{"compound": "CdZn(NH2)F3", "space_group": "#31", "method": "HSE06", "theoretical least direct gap [eV]": 4.63, "density [g/cm³]": 3.94}
{"compound": "CuInS2", "space_group": "#8", "method": "HSE06", "theoretical least direct gap [eV]": 0.84, "density [g/cm³]": 4.66, "energy above competing phases [meV/atom]": 34, "experimental value": "CuInS2 (chalcopyrite, I-42d): band gap 1.55 eV (direct), density 4.75 g/cm³"}
{"compound": "CuSi2P3", "space_group": "Cc", "method": "HSE06", "theoretical least direct gap [eV]": 0.98}
{"compound": "YTeBr", "space_group": "#62", "method": "HSE06", "theoretical least direct gap [eV]": 2.87}
{"compound": "rosiaite-type SrSb2O6", "method": "HSE06", "theoretical least direct gap [eV]": 5.11}
{"compound": "Ba2BS6", "space_group": "#14", "method": "HSE06", "theoretical least direct gap [eV]": 3.24, "theoretical band gap with spin-orbit coupling [eV]": 3.24}
{"compound": "Li4MgN2", "space_group": "#166", "method": "r²SCAN", "theoretical least direct gap [eV]": 2.64}
{"compound": "SiS2", "space_group": "I41/acd", "method": "HSE06", "theoretical least direct gap [eV]": 3.64}
{"compound": "La2Ti3O9", "space_group": "I23", "method": "HSE06", "theoretical least direct gap [eV]": 3.46}
{"compound": "Cu2Ta4O11", "space_group": "C2/c", "method": "r²SCAN", "theoretical least direct gap [eV]": 1.71, "theoretical band gap with spin-orbit coupling [eV]": 1.45}
{"compound": "MnAsO4", "space_group": "#14", "method": "HSE06", "theoretical least direct gap [eV]": 3.11}
{"compound": "NaY2F7", "space_group": "R-3m", "method": "HSE06", "theoretical least direct gap [eV]": 9.39}
{"compound": "Ba3SrTe2Se2", "space_group": "#166", "method": "HSE06", "theoretical least direct gap [eV]": 2.70, "theoretical band gap with spin-orbit coupling [eV]": 2.05}
{"compound": "Ca2Si3O8", "space_group": "P-1", "method": "HSE06", "theoretical least direct gap [eV]": 6.14, "density [g/cm³]": 2.13, "energy above competing phases [meV/atom]": 22}
{"compound": "Y3AlO6", "space_group": "#36", "method": "HSE06", "theoretical least direct gap [eV]": 6.24, "theoretical band gap with spin-orbit coupling [eV]": 6.10, "density [g/cm³]": 4.98, "energy above competing phases [meV/atom]": 18}
{"compound": "GaVO4", "space_group": "I-43d", "method": "HSE06", "theoretical least direct gap [eV]": 5.36}